Formula & Symmetry & Method & Calculated bandgap energy [eV] \\
\hline
MgTe2Zn & R3m, No. 160 & G0W0 with spin-orbit coupling & 2.6 \\